Simulation summary

formula & case & method & remark & result \\
\hline
amorphous phase of In-Ga-Zn-O with 3:1:1 cation stoichiometry & Zn atom (bonded to 4 O; 2.66 Å from the defect) at an O vacancy (charge +2; the missing O was bonded to 3 In and 1 Zn; nearest metals In at 2.5 Å, In at 2.6 Å, Zn at 2.7 Å, In at 2.9 Å and In at 3.4 Å) & r2SCAN & such values missed their lab check; a learned potential made the glass & C_Q(⁶⁷Zn) -38.9 MHz; asymmetry parameter of the nuclear quadrupole interaction 0.51 \\
HfO2 (polar orthorhombic, No. 29) doped with Y on 3.12% of cation sites and H on 1.56% of anion sites & stress-free, Hf31YO63H SQS supercell, one configuration & HSE06 on r2SCAN+rVV10 geometries & not checked against measurements & calculated E_gap (counting any defect levels) 5.99 eV \\
HfO2/SiO2 on Si(001) (model 2) & Si dangling bond (backed by two Si and one O) with added F (charge 0; 0.1 Å into the amorphous SiO2 from the Si/SiO2 interface at the channel's upper face; nearest its centre are F at 0.8 Å, Si at 0.8 Å and O at 2.0 Å) in a stack & PBEsol on HSE06 geometries & atoms' shifts narrowly missed their lab check; one small model of the interface & initial-state Si 2p BE with the defect minus that without it, for one atom 3.9 Å from the defect center 0.03 eV; initial-state O 1s BE with the defect minus that without it, for one atom 4.0 Å from the defect center 0.01 eV; initial-state ΔBE(O 1s) due to the defect (avg. of 2 atoms, 4.1 Å from defect center) 0.01 eV; initial-state ΔBE(Si 2p) due to the defect (avg. of 2 atoms, 4.1 Å from defect center) 0.01 eV; initial-state O 1s BE with the defect minus that without it, for one atom 4.2 Å from the defect center 0.01 eV; initial-state Si 2p BE with the defect minus that without it, for one atom 4.3 Å from the defect center 0.02 eV \\
N vacancy with added H and F near the interface of Al2O3 on GaN(0001) & 1.5 Å deep in GaN, interface 1, Ga-face (0001) GaN/Al2O3 & HISS & one site in one model; a metastable level in HSE06; its depth differs with its charge; the same calculation in HSE06 missed its lab check & +3/+2 trap level above the GaN valence band edge 2.91 eV; +2/+1 trap level above the GaN valence band edge 1.57 eV \\